DFT (PBE) predicts that IrTiSi2(010) surface in P21/m (t_film = 6.0 Å) has a workfunction of 4.76 eV.
RPBE gives MoTa in Cmmm a DOS(EF) of 0.721 states/eV per atom.
DFT (PBE) predicts that HfRb2I5Cl in I4mm (remark: doubtful) has a conduction-band effective mass of 1.18 m0.
r2SCAN meta-GGA gives GeSi2C2Sn(100) surface in I-4m2 (t_film = 3.5 Å) a specific surface energy of 0.90 J/m2.
MACE-MPA-0 (machine-learned potential) predicts that the (010) surface of TiSiO4 in Cmmm (9.5 Å film) has a specific surface energy of 0.92 J/m2.
DFT (PBEsol) predicts that ThCr2Si2-type Ni2BaAs2(101) surface (t_film = 11.6 Å) has a near-Fermi-level density of states (DOS, window half-width ≈ 0.2 eV) of 0.697 states/eV per atom.
r2SCAN meta-GGA gives AlGa4As2PSb2 in Cm (remark: doubtful: it includes the strain energy of another functional's geometry) a formation energy per atom of -0.37 eV per atom.
DFT (PBEsol) predicts that AlGaNP in P3m1 has a bulk modulus K of 118 GPa.
PET-MAD-S 1.6 (machine-learned potential) gives CaRb2H4(001) surface in I4/mmm (t_film = 14.6 Å) a specific surface energy of 0.18 J/m2.
PBEsol+D3(BJ) gives Cu3Li(100) surface in I4/mmm (t_film = 3.6 Å) (remark: doubtful) a near-Fermi-level density of states (DOS, window half-width ≈ 0.2 eV) of 0.269 states/eV per atom.
DFT (PBEsol) gives YKOS in Pmm2 a formation energy per atom of -2.10 eV per atom.
optB86b-vdW gives WGe2(100) surface in I4/mmm (t_film = 5.0 Å) a near-Fermi-level density of states (DOS, window half-width ≈ 0.2 eV) of 0.512 states/eV per atom.